Computed values

MoSi2 (molybdenum disilicide) (space group P4/mmm, No. 123) was studied in MVS, where its computed band gap equals 0.00 eV.
Within DD-r²SCANH, C14H4S12 (space group P-1, No. 2) (-1% biaxial strain parallel to (001)) is found to have a computed band gap of 2.65 eV.
Within B1WC, ordered Ba0.25Ca0.75S (space group Cmmm, No. 65) (Cmmm configuration) is found to have a computed band gap of 3.16 eV.
C7H4BrNSe (space group P21, No. 4) was studied in r²SCAN+D3(BJ), where its computed band gap equals 2.42 eV.
AlAgPdHf (space group P-42m, No. 111) was studied in HSE06 hybrid DFT, where its computed band gap equals 0.00 eV.
Within HSE06 hybrid DFT, Ru8Si (space group I4/mmm, No. 139) (uniaxial [110] strain of +2.4%, laterally clamped) is found to have a computed band gap of 0.00 eV.
Sn6Ru5Co (space group C2/m, No. 12) ((001)-plane biaxial strain: +2.4%, cell clamped out of plane) was studied in DFT-LDA, where its computed band gap equals 0.00 eV.
Within HSE06 hybrid DFT, Mo3W2Ta (space group I4/mmm, No. 139) is found to have a computed band gap of 0.00 eV.
Hf2Sn3S4Se6 (space group P3m1) (+0.75% biaxial strain in the (0001) plane) was studied in r²SCAN+D3(BJ), where its computed band gap equals 0.83 eV.
In the lab, Ga2O3 (monoclinic, C2/m) shows a band gap of 4.9 eV. Within HSE06 hybrid DFT, CaIrO3-type Ga2O3 (space group Cmcm) is found to have a computed band gap of 3.27 eV.
In2Se (indium(I) selenide) (space group P63/mmc, No. 194) (at p = 4 GPa) was studied in HSE06 hybrid DFT, where its computed band gap equals 0.00 eV.
Experiment gives KO3I (P1) an optical gap of 4.02 eV (single crystal, 298 K, optical absorption edge). KO3I (space group P21/m, No. 11) was studied in GGA-PBEsol, where its computed band gap equals 3.00 eV.